Compound & Space group & Case & Method & Result \\
\hline
CsCl-type RuAl (110) surface & - & 4.2 Å film & GGA-PBE & ⟨dNN⟩ 2.577 Å; slab thickness d between the centres of the outermost atoms 2.103 Å; shortest interatomic distance d_min 2.577 Å \\
FeCoB (110) surface & #69 & 3.5 Å film & GGA-PBEsol & ⟨dNN⟩ 1.965 Å; slab thickness d between the centres of the outermost atoms 2.471 Å; shortest interatomic distance d_min 1.833 Å \\
zinc-blende AlAs & F-43m & (110) surface, 10.1 Å film & GGA-PBE & ⟨dNN⟩ 2.465 Å; slab thickness d between the centres of the outermost atoms 8.553 Å; shortest interatomic distance d_min 2.444 Å \\
ordered GaTe₀.₅Se₀.₅ & #8 & two-dimensional (2D) nanosheet, 1 layer & PBE+D3(BJ) & ⟨dNN⟩ 2.510 Å; thickness t measured between outermost atomic centres 5.425 Å; lattice parameter a 3.948 Å; cell parameter along the b axis 22.79 Å \\
polar orthorhombic ZrO₂ (100) surface & - & 5.3 Å film & r²SCAN & ⟨dNN⟩ 2.012 Å; slab thickness d between the centres of the outermost atoms 4.517 Å; shortest interatomic distance d_min 2.008 Å \\
ordered Mg₀.₄Cd₀.₄Hg₀.₂Te₀.₂Se₀.₈ (100) surface & #5 & 4.8 Å film & r²SCAN & ⟨dNN⟩ 2.526 Å; slab thickness d between the centres of the outermost atoms 3.859 Å; shortest interatomic distance d_min 2.464 Å \\
ordered In₀.₅Al₀.₅P₀.₅As₀.₅ (112̄0) surface & #156 & 4.1 Å film & GGA-PBE & ⟨dNN⟩ 2.413 Å; slab thickness d between the centres of the outermost atoms 2.889 Å; shortest interatomic distance d_min 2.320 Å \\
AuS & - & (101̄0) thin film, about 10 Å thick, with Te for the outermost S & GGA-PBEsol & ⟨dNN⟩ 2.419 Å; thickness t measured between outermost atomic centres 9.161 Å; dNN between a substituted site and the rest of the film 2.572 Å \\
AuInSn (112̄0) surface & #166 & 4.7 Å film & GGA-PBEsol & ⟨dNN⟩ 2.803 Å; slab thickness d between the centres of the outermost atoms 2.498 Å; shortest interatomic distance d_min 2.793 Å \\
YAlN₂ (112̄0) surface & #160 & 3.4 Å film & GGA-PBE & ⟨dNN⟩ 1.900 Å; slab thickness d between the centres of the outermost atoms 1.947 Å; shortest interatomic distance d_min 1.819 Å \\
SbAs (112̄0) surface & #160 & 14.2 Å film & r²SCAN & ⟨dNN⟩ 2.632 Å; slab thickness d between the centres of the outermost atoms 11.96 Å; shortest interatomic distance d_min 2.571 Å \\
Hf₂Si (101) surface & #140 & 6.0 Å film & LDA & ⟨dNN⟩ 2.658 Å; slab thickness d between the centres of the outermost atoms 4.441 Å; shortest interatomic distance d_min 2.597 Å \\
GaB2As3 & Cmc21 & (110) surface, 5.4 Å film & GGA-PBEsol & ⟨dNN⟩ 2.095 Å; slab thickness d between the centres of the outermost atoms 3.687 Å; shortest interatomic distance d_min 2.000 Å \\
PbSnO₂ & #11 & two-dimensional (2D) nanosheet, 2 layers & rev-vdW-DF2 & ⟨dNN⟩ 2.218 Å; thickness t measured between outermost atomic centres 7.516 Å; mean interlayer distance 5.072 Å \\
HfZrCN (112̄0) surface & #160 & 9.7 Å film & GGA-PBEsol & ⟨dNN⟩ 2.191 Å; slab thickness d between the centres of the outermost atoms 8.076 Å; shortest interatomic distance d_min 2.117 Å \\
CoFe (010) surface & #65 & 16.0 Å film & GGA-PBEsol & ⟨dNN⟩ 2.405 Å; slab thickness d between the centres of the outermost atoms 14.11 Å; shortest interatomic distance d_min 2.357 Å \\